{"formula": "Mg3Pb5S8", "sg": "Amm2", "case": "neutral S vacancy (site 6 of 6), 32-atom cell, from the pure elements", "xc": "r2SCAN", "E_f [eV]": 2.8}
{"formula": "Sr2MgAu3Ga4", "sg": "P-4m2, No. 115", "case": "neutral interstitial magnesium, 30-atom supercell, referenced to the pure elements", "xc": "PBEsol", "E_f [eV]": 1.8}
{"formula": "Pd4GeSe8", "sg": "I-4m2, No. 119", "case": "neutral antisite germanium on the selenium sublattice (3-fold site), 26-atom supercell, referenced to the pure elements", "xc": "PBEsol", "E_f [eV]": 0.1}
{"formula": "Ca3LaZn8", "sg": "P3, No. 143", "case": "neutral vacancy on the calcium sublattice (next to 1 Ca, 3 La and 12 Zn), 36-atom supercell, referenced to the pure elements", "xc": "r²SCAN+SOC", "remark": "doubtful: it includes the strain energy of another functional's geometry", "E_f [eV]": 0.9}
{"formula": "Ti3PtSe6", "sg": "R-3", "case": "neutral Se vacancy, 30-atom cell, from the pure elements", "xc": "PET-OMat-S (machine-learned potential)", "E_f [eV]": 2.0}
{"formula": "CaIr2Zn4", "sg": "I4/mmm, No. 139", "case": "neutral vacancy on the calcium sublattice, 28-atom supercell, referenced to the pure elements", "xc": "r²SCAN+SOC", "remark": "doubtful: it includes the strain energy of another functional's geometry", "E_f [eV]": 1.0}
{"formula": "SrNiSi", "sg": "P4/nmm, No. 129", "case": "neutral vacancy on the strontium sublattice, 24-atom supercell, referenced to the pure elements", "xc": "PBEsol", "E_f [eV]": 2.6}
{"formula": "Ga8P7As", "sg": "P3m1, No. 156", "case": "neutral vacancy on the phosphorus sublattice (site 6 of 7), 48-atom supercell, referenced to the pure elements", "xc": "MACE-MPA-0 (machine-learned potential)", "E_f [eV]": 2.8}
{"formula": "In6N4PAs", "sg": "P3m1, No. 156", "case": "neutral antisite phosphorus on the indium sublattice (site 2 of 6), 36-atom supercell, referenced to the pure elements", "xc": "PET-OMat-S+D3(BJ) (machine-learned potential)", "E_f [eV]": 0.7}
{"formula": "SrPt3Ga2", "sg": "P6/mmm, No. 191", "case": "neutral antisite strontium on the gallium sublattice, 36-atom supercell, referenced to the pure elements", "xc": "HSE06", "remark": "doubtful: it includes the strain energy of another functional's geometry", "E_f [eV]": 3.2}
{"formula": "HfIr3B4", "sg": "P-3, No. 147", "case": "neutral vacancy on the hafnium sublattice, 48-atom supercell, referenced to the pure elements", "xc": "PBEsol", "E_f [eV]": 2.7}
{"formula": "ScIr2Ga4", "sg": "R-3m", "case": "neutral Ir-on-Ga antisite (10-fold site), 49-atom cell, from the pure elements", "xc": "BEEF-vdW", "remark": "doubtful: it includes the strain energy of another functional's geometry", "E_f [eV]": 0.7}
{"formula": "BaAu8Cu4", "sg": "C2/m, No. 12", "case": "neutral vacancy on the gold sublattice (14-fold site), 26-atom supercell, referenced to the pure elements", "xc": "r²SCAN+D4", "E_f [eV]": 0.6}
{"formula": "HgSe (mercury selenide)", "sg": "Pnma, No. 62", "case": "neutral antisite selenium on the mercury sublattice, 32-atom host supercell, Hg-rich regime", "xc": "r²SCAN+D3(BJ)", "E_f [eV]": 1.5}
{"formula": "Bi2Sb4SeTe8", "sg": "P3m1, No. 156", "case": "neutral vacancy on the bismuth sublattice (site 1 of 2), 45-atom supercell, referenced to the pure elements", "xc": "LDA", "remark": "doubtful: it includes the strain energy of another functional's geometry", "E_f [eV]": 2.4}
{"formula": "Si8CGe7", "sg": "Cm", "case": "neutral O interstitial, 32-atom cell, from the pure elements", "xc": "HSE06", "remark": "doubtful: it includes the strain energy of another functional's geometry", "E_f [eV]": 0.2}